Computed values

beta-Ga2O3 [C2/m], F on O's site next to Ti on Ga's site, charge +1, spin 1/2, on the O site with 3 Ga at a mean 1.91 Å and the Ga site with 6 O at a mean 2.00 Å, about C1 symmetry, nucleus: Ga with 5 O at 1.91 to 2.00 Å, 3.25 Å from the atom with the most spin by DD-PBE0 on HSE06 geometries → ⁶⁹Ga quadrupolar coupling constant C_Q 29.5 MHz, site spin magnetisation (Voronoi-cell integration) 0.002 electrons
wurtzite GaN [P6₃mc, no. 186], Fe–Be defect pair (FeGa–BeGa), charge -1, spin 5/2, about C1 symmetry, nucleus: Ga with 4 N at 1.95 Å, 3.17 Å from the atom with the most spin by DD-PBE0 on HSE06 geometries → ⁶⁹Ga quadrupolar coupling constant C_Q 2.50 MHz, site spin magnetisation (Voronoi-cell integration) 0.009 electrons